Computed values

AlLaNbO<sub>6</sub>Pb (F-43m), at 5 GPa
functional: GGA-PBE
V/N: 12 Å3/atom

Ba2ZrTiO6 (P4/mmm), +0.5% uniaxial strain along [001]
functional: MACE-MPA-0 (machine-learned potential)
V/N: 14 Å3/atom